Calculated properties

formula  space group  system  method  remark  result
AlNiCo2  C2/m  -  PBEsol  -  formation energy -0.2 eV per atom
K2AgTaS4  Fddd  -  PBEsol  -  calculated Eg^dir 2.438 eV
NbSiC2  P3m1  -  PET-OMat-S (machine-learned potential)  -  bulk elastic modulus 184 GPa
MoTiNbN3  Amm2  (001) in-plane biaxial strain of +0.8%  optB88-vdW  -  V/N 10 Å³ per atom
W2SSe3  P-3m1  -  PBE+D3(BJ)  -  bulk elastic modulus 59 GPa
Co2GeSi  P21/c  -  r2SCAN  doubtful  density of states N(E) averaged over approximately EF ± 0.4 eV 0.550 states/eV per atom
Ga3AlSb4  P-43m  (110) in-plane biaxial strain of -1.2%  MACE-MPA-0+D3(BJ) (machine-learned potential)  -  elastic strain energy 2.840 meV/atom; mean biaxial stress (tension positive) -1.333 GPa
zincblende gallium(III) antimonide  F-43m  -0.8% [001] uniaxial strain  PBE  -  V/N 30 Å³ per atom
Cu8O3S  P-42m  -  PBEsol  doubtful  formation energy -0.3 eV per atom
cobalt monosilicide  Fm-3m  -  PBE  doubtful: it includes the strain energy of another functional's geometry  ΔE (vs. Pmmn phase) 522.8 meV/atom
V2FeKO7  P2/c  -  PBE+U  -  formation energy -2.2 eV per atom
epsilon-titanium dihydride  I4/mmm  -  PBE  -  density of states N(E) averaged over approximately EF ± 0.2 eV 0.419 states/eV per atom; shear modulus (VRH average) 21.51 GPa; VRH-averaged elastic modulus E 61.38 GPa; C11 212.9 GPa; C12 106.4 GPa; C13 118.7 GPa